## TaMoS4, sheet, -1.6% biaxial strain in its plane
optB86b-vdW results
N(E) within ~0.2 eV of EF: 0.497 states/eV per atom